Calculated properties

| formula | system | method | remark | emission angle θ with respect to the surface normal as the F2(SiH) comes clear [°] | lateral kinetic energy of F2(SiH) as it clears the surface [eV] | KE_rot + KE_vib of F2(SiH) as it clears the surface [eV] | substrate kinetic energy as F2(SiH) escapes from the surface [eV] | largest substrate-atom displacement u_max at the instant the emitted F2(SiH) gets clear [angstrom] |
|---|---|---|---|---|---|---|---|---|
| HF-treated Si(110) (starting termination of one H per top Si, uptake of 1.6 HF per nm²) | recoil ejection of F from the surface, kick along the outward normal to the F atom, which has 1 F-Si bond to the surface and is outermost, 1.25 nm² cell at 0 K, one trajectory after a recoil of 5.33 eV | r2SCAN molecular dynamics | may be off, as the trajectory didn't conserve energy well | 32 | 0.13 | 1.23 | 0.36 | 1.74 |